DFT results

We ran r²SCAN on Ca3Pu2MoN6 in C2/m and found that its DOS(EF) (with SOC) is 0.48 per eV per atom. We ran r2SCAN + SOC on Mg14MnZn in P-6m2 and found that its MCA constant is -0.018 MJ/m³, its magnetocrystalline anisotropy (MCA) is -0.038 meV per magnetic atom and its magnetic polarization J (spin only) is 0.14 T. We ran r²SCAN on MgRh3Si7 in R-3c and found that its real part ε1 of the complex permittivity for 633 nm light is 12 and its ε2 at 633 nm is 19. When RaScF5 in Cmcm is calculated with r2SCAN shifted to the HSE06 gap, the absorption threshold for vertical transitions at α = 1 μm⁻¹ is 7.95 eV, the computed optical absorption onset relative to Eg is 0.27 eV, the absorption threshold for vertical transitions at α = 10 μm⁻¹ is 8.32 eV, the 589 nm absorption coefficient due to k-conserving transitions is 0.00 per μm and the photovoltaic efficiency limit of a 0.5 μm film from direct optical transitions is 0.0 %. We ran r²SCAN on Ca4F14Zn3 in P-62m and found that its mh (∥ ab) is 21 m_0 and its hole eff. mass (c direction) is 4.1 m_0. When C12H11Cl2HgNO3 in P-1 is calculated with r2SCAN+rVV10 shifted to the HSE06 gap, the 589 nm refractive index along an indicatrix axis inclined at 26° to a is 1.70, the index of refraction at 40° to the b-axis for a wavelength of 589 nm is 1.93 and the n (λ = 589 nm, E at 53° to c) is 2.05. When Ba2Y3S6 in C2/m is calculated with r2SCAN+rVV10, the stiffness coefficient c46 is 15.1 GPa. We ran r²SCAN on NiPtSc2 in Fm-3m and found that its bulk modulus is 135 GPa. When LaYMgZn in F-43m is calculated with r²SCAN, the average volume per atom is 26.8 Å3/atom. When LaNaO12P4 in P21/c is calculated with r²SCAN, the per-atom electron population of the occupied La(5d) states is 1.0, the band center ε_5d − E_VBM of occupied La states is -3.26 eV, the per-atom electron population of the occupied La(4f) states is 0.2, the band center ε_4f − E_VBM of occupied La states is -1.96 eV, the per-atom electron population of the occupied P(3p) states is 1.1 and the band center ε_3p − E_VBM of occupied P states is -5.40 eV. We ran r2SCAN+rVV10 on AsBi4La8Te3 in R-3m and found that its unscreened Drude plasma energy is 3.37 eV, its energy of the lowest plasmon mode is 1.02 eV, its optical transparency window width ΔE above the plasmon is 0.22 eV, its opaque-surface solar absorptance α_sol is 64 %, its VLT (10 nm film) is 43 % and its hyperbolic spectral bandwidth Δ(ħω) is 0.00 eV. We ran r²SCAN on La2Sc3Si4 in P21/c and found that its average volume per atom is 22.2 Å3/atom. When AlCoCu2O7Sr2 in Ima2 is calculated with r2SCAN+U, the net spin moment is 0.00 μ_B/atom. When Br4CoCs2 in P21/m is calculated with r2SCAN+U+rVV10, the b-axis hole mass mh,b is 2.6 m_0, the hole effective mass mh* at 11° from [100] is 12 m_0 and the effective hole mass along a direction tilted 11° from the normal to the a–b plane is 19 m_0. We ran r²SCAN on C3Cr2Dy2 in C2/m and found that its maximum sphere-projected spin moment ms without 4f moments is 0.76 μB. We ran r2SCAN shifted to the HSE06 gap on NaBa2AmO6 in Fm-3m and found that its static index of refraction (electronic only) is 2.01, its ε_inf is 4.03, its RI at 589 nm is 2.06, its constringence is 29, its absorption threshold for vertical transitions at α = 1 μm⁻¹ is 4.52 eV and its computed optical absorption onset relative to Eg is 0.74 eV. We ran r2SCAN+rVV10 on AsCs4K2Sb in P-6m2 and found that its band-gap shift per unit pressure is 85.2 meV/GPa, its computed bandgap volume deformation potential αV is -1.08 eV, its computed derivative of the smallest direct gap with respect to ln V is -1.62 eV and its bulk modulus of elasticity is 12.6 GPa. We ran r2SCAN+rVV10 on C10H12CdCl2CuN4O7 in P-1 and found that its principal EFG component Vzz at the Cu site is -12.0 ×10²¹ V/m², its EFG asymmetry parameter η at the Cu site is 0.34, its Cu quadrupolar coupling constant CQ (absolute value) is 63.7 MHz, its Cu NQR frequency ν_NQR (highest line) is 32.5 MHz, its principal EFG component Vzz at the Cd site is 1.76 ×10²¹ V/m² and its EFG asymmetry parameter η at the Cd site is 0.85. When CsHgInF6 in Imma is calculated with r²SCAN, the average electron effective mass is 0.63 m_0. We ran r2SCAN+rVV10 on C20H24Br2N8O6S2 in P-1 and found that its per-atom electron population of the occupied N(2p) states is 3.9, its band center ε_2p − E_VBM of occupied N states is -5.33 eV, its per-atom electron population of the occupied S(3p) states is 1.4, its band center ε_3p − E_VBM of occupied S states is -6.94 eV, its per-atom electron population of the occupied Br(4p) states is 5.0 and its band center ε_4p − E_VBM of occupied Br states is -2.43 eV. When F5FeSr in Immm is calculated with r2SCAN+U, the electron density-of-states effective mass is 38 m_0, the effective density of states in the conduction band at 300 K is 5.8e+21 cm^-3, the CB1–CB2 separation within the CBM spin channel is 0.11 eV, the hole mass is 2.4 m_0, the hole density-of-states effective mass is 10 m_0 and the effective density of states in the valence band at 300 K is 8.3e+20 cm^-3. We ran r²SCAN on InPd4Ti3 in Pmma and found that its mean Bader charge on titanium atoms is 1.34 e, its mean Bader charge on palladium atoms is -1.09 e and its mean Bader charge on indium atoms is 0.32 e. We ran r2SCAN+rVV10 on Se6Sn3Te in P21/m and found that its closest Sn–Se contact distance is 2.62 Å and its closest Te–Se contact distance is 2.63 Å. When CaU2Si2O10(OH)2·5H2O in P21 is calculated with r²SCAN, the average volume per atom is 10.8 Å3/atom.